{"compound": "Cu3IrTa4", "space_group": "Pmmm, No. 47", "system": "+1.5% strain applied along the [010] axis", "method": "SevenNet-0 (machine-learned potential)", "volume per atom [Å3/atom]": 15.3}
{"compound": "ZnCu2Ni2", "space_group": "R-3m, No. 166", "method": "r²SCAN", "E_f [eV/atom]": 0.01}
{"compound": "CuAgRb2Te2", "space_group": "P-6m2, No. 187", "system": "cell parameters taken from K2AgCuTe2", "method": "r²SCAN", "computed electronic band gap [eV]": 0.95}
{"compound": "Sn4CuAuNi2", "space_group": "P-31m, No. 162", "method": "GGA-PBEsol", "DOS within ~0.4 eV of EF [states/eV per atom]": 0.431, "maximum zone-centre vibrational frequency of the computational cell [cm⁻¹]": 243.5, "energy difference ΔE with respect to the P-3m1 ordered configuration [meV atom⁻¹]": 8.593}
{"compound": "GaAlHf6N", "space_group": "F-43m, No. 216", "method": "r²SCAN", "calculated density [g/cc]": 11.90, "⟨dNN⟩ [Å]": 2.411, "unit-cell parameter a [Å]": 8.704, "mean distance d_avg of the 12 nearest atoms from the Al site [Å]": 3.077}
{"compound": "NaLiInGaS4", "space_group": "C2", "method": "r²SCAN", "remark": "doubtful: it includes the strain energy of another functional's geometry", "E_f [eV/atom]": -1.08}
{"compound": "pyrite-type GeN2", "space_group": "Pa-3, No. 205", "method": "GGA-PBEsol", "median of the energy distribution of optical transitions [eV]": 7.725}
{"compound": "Hf3Ti2Se9Te", "space_group": "P3m1", "system": "-3% uniaxial strain along [11-20]", "method": "rev-vdW-DF2", "strain energy [meV atom⁻¹]": 7.192, "σ (uniaxial, tension positive) [GPa]": -3.175}
{"compound": "Pt3Co2Rh2Ir", "space_group": "Fmmm, No. 69", "system": "cell parameters taken from IrRh2Co2Ni3", "method": "GGA-PBEsol", "⟨dNN⟩ [Å]": 2.540, "mean distance d_avg of the 12 nearest atoms from the Pt site [Å]": 2.556}
{"compound": "OsSrF6", "space_group": "R-3, No. 148", "method": "SevenNet-l3i5 (machine-learned potential)", "E_f [eV/atom]": -2.57}
{"compound": "InSbSSe2", "space_group": "P3m1", "system": "+1% uniaxial strain along [11-20]", "method": "M05-2X", "computed electronic band gap [eV]": 2.80}
{"compound": "SiHBr3", "space_group": "P63, No. 173", "method": "rVV10", "electron effective mass m* [m_0]": 0.77}